{"compound": "KClF₂", "space_group": "#166", "method": "PET-MAD-S 1.6+D3(BJ) (machine-learned potential)", "elastic constant C11 [GPa]": 31.48, "elastic constant C12 [GPa]": 15.18, "elastic constant C13 [GPa]": 17.34, "elastic constant C33 [GPa]": 27.80, "elastic constant C44 [GPa]": -4.55}